compound & system & method & remark & result \\
\hline
elementary step CH3OH* + F* ⟶ CH3O* + HF* on F-precovered Mo(110) at 7.1 F per nm² & 1.12 nm² cell & harmonic transition-state theory on RPBE//rev-vdW-DF2 & the layer rearranges into a higher form than its reference, and a lower one may exist & log10 of the site-normalized forward rate constant in s⁻¹ at unit coverages, 200 °C 11.8; log10 of the site-normalized forward rate constant in s⁻¹ at unit coverages, 300 °C 12.3; log10 of the site-normalized forward rate constant in s⁻¹ at unit coverages, 400 °C 12.7 \\
interstitial Cl in a heterostructure of amorphous HfO2 between TiN(001) electrodes carrying 5.2 extra O per square nanometre & 2.3 Å from the electrode's outer plane at interface 1, 8.6×10¹³ per cm² & HSE06 & one site in one model; the defect moves or rebonds away from this site & ΔN_Bader of the electrode due to the defect (positive for electrons gained) -0.67; net Bader charge of the Cl atom -0.69 e \\
solution-phase equilibrium HO2⁻ + [Co(H2O)6]²⁺ ⇌ [Co(HO2)(H2O)5]⁺ + H2O (solvent: water) & ligand, in any protonation state: peroxide & ωB97M-V/C-PCM//B3LYP-D4 with no outer waters & the same calculation in ωB97M-V/SMD missed its lab check & binding constant expressed as log10 K at 25 °C 18.0 \\
amorphous InGaZnO4 (a-InGaZnO4) & O atom (bonded to 1 In, 1 Ga and 1 Zn; 3.26 Å from the defect) at interstitial H (charge +1; as a hydroxyl; nearest metals Zn at 2.3 Å, Zn at 2.5 Å, In at 2.5 Å, In at 2.6 Å and In at 2.8 Å) & r2SCAN & not checked against measurements; a learned potential made the glass; without the cell's charged background, about 0.2 eV higher per unit of positive charge; with the core hole its sign may differ & initial-state O 1s core-level binding energy shift relative to the O average in the defect-free film -0.56 eV; O 1s BE shift (initial state only, same atom, defective minus pristine) 0.17 eV \\
the gas-phase dissociation ReO2(OH)⁻ → ReO2 + OH⁻ & - & ωB97M-V//ωB97X-D3(BJ) & not checked against measurements & D(0 K) 5.42 eV \\
Mo/o-Hf0.5Zr0.5O2/Mo stack in short circuit ((001)-oriented Pca2_1 film, (110)-oriented metal) & 8 cation planes thick, ordered alloy, bcc Mo strained to fit the film, abrupt single-domain model, polarization counted from cubic fluorite, with 1/2 H added for each outermost cation at its top interface, polarized toward the top interface & HSE06 band edges on the r2SCAN+rVV10 line-up & this method missed its lab check & electron barrier Φe at the interface with negative bound polarization charge 2.12 eV; electron SBH at the interface on the head side of the polarization vector 2.24 eV; hole barrier height for polarization directed away from the interface 3.65 eV; hole barrier Φh at the interface with positive bound polarization charge 3.53 eV \\
amorphous In-Ga-Zn oxide (In:Ga:Zn = 4:2:3) & In atom (bonded to 5 O; to 6 O without the defect; 2.56 Å from the defect) at an O vacancy (charge +2; the missing O was bonded to 2 In, 1 Ga and 1 Zn; nearest metals Zn at 1.8 Å, Ga at 2.5 Å, In at 2.6 Å, In at 2.7 Å and Zn at 3.5 Å) & r2SCAN & such values missed their lab check, which had only other elements; a learned potential made the glass; the structure isn't a minimum in HSE06 & nuclear quadrupole interaction constant C_Q(¹¹⁵In) -207 MHz; electric field gradient asymmetry parameter 0.76 \\
clean Si(001)-2×1 at an in-plane strain of +3.0% & reaction Ge2H6(g) → GeH3* + GeH3* (dissociative adsorption; the two halves go to facing atoms of two dimer rows) at whichever two nearby dimer atoms give the lowest path (bare Si and bare Si), 2.51 nm² cell & rev-vdW-DF2//r2SCAN+rVV10 & not checked against measurements & ΔE_ads before reaction (negative if bound) -0.67 eV; best-site reaction energy, separated reactants to product (best of the sites found) -2.42 eV \\
gas-phase reaction Ba(OEt)2 → Ba(OEt) + OEt & - & a collision-limit estimate on CCSD(T)//PBE0-D3(BJ) & not checked against measurements & upper bound on log10(k∞/s⁻¹) at 200 °C -24.0; upper bound on log10(k∞/s⁻¹) at 300 °C -16.5; upper bound on log10(k∞/s⁻¹) at 400 °C -11.2 \\
LaScO3 perovskite & (001) film at -2% biaxial strain, space group P21/m & PBEsol & not checked against measurements & strain energy referenced to the fully relaxed, stress-free cell 47.5 meV per formula unit; mean in-plane stress (positive for tension) -6.1 GPa \\
non-crystalline In–Ga–Zn oxide with [In]:[Ga]:[Zn] = 4:1:1 & O atom (bonded to 2 In and 1 Zn; 3.13 Å from the defect) at an O vacancy holding one H (charge -1; as H on metal; the missing O was bonded to 3 In and 1 Zn; nearest metals Ga at 1.7 Å, In at 1.7 Å, In at 2.5 Å, In at 2.9 Å and Zn at 3.2 Å) & LAK on r2SCAN geometries & such values missed their lab check; a learned potential made the glass; metals trap two of the electrons, and in HSE06 such forms are almost never as stable as charge +1 & NQCC C_Q for ¹⁷O 4.69 MHz \\
non-crystalline HfO2 carrying 6.7 OH per nm² of surface & surface O atom (bonded to 2 H and Hf; donating an H bond to O; 1.1 Å below the adsorbate-free surface's top heavy atom) beside reacted MoOCl4 (split into Cl3MoO (on O) and Cl (on Hf)), coverage 0.84 per nm² & r2SCAN+rVV10 & one small patch, and a learned potential made the glass; other products may be lower & minimum O–H bond length 0.96 Å; largest bonded O–H distance 1.02 Å; O-Hf bond distance 2.20 Å; H···acceptor distance of the hydrogen bond donated to O 1.49 Å \\